DFT results

optB88-vdW on rev-vdW-DF2 geometries gives an ordered monolayer of C6H6O (R-OH → RO* + ½ H2, R = phenyl) on unmodified copper (111) (5.21 molecules per nm², 2 per cell) (remark: not checked against measurements; noisy by about 0.05 eV) a work function of the uncoated surface of 5.08 eV.